LAK on r²SCAN geometries run on reduced-density amorphous InGaZnO4 (ρ = 4.75 g cm⁻³), O atom (bonded to 1 In, 1 Ga and 2 Zn at 1.86 to 2.19 Å), defect-free, quenched sample 3 (remark: such values missed their lab check; a learned potential made the glass; the sign means little, as η is near 1) finished: ¹⁷O quadrupole coupling constant (C_Q) = -1.72 MHz
r2SCAN run on In-Ga-Zn oxide (amorphous, 2:1:1 metal atomic ratio), O atom (bonded to 2 In and 1 Ga; 2.76 Å from the defect) at interstitial H (charge -1; as H on metal; nearest metals Zn at 1.7 Å, In at 2.0 Å, Ga at 2.7 Å, In at 3.2 Å and In at 3.3 Å) (remark: such values missed their lab check; a learned potential made the glass; usually not the lowest form at this charge) finished: ¹⁷O quadrupole coupling constant (C_Q) = 4.79 MHz, asymmetry parameter η of the electric field gradient tensor = 0.67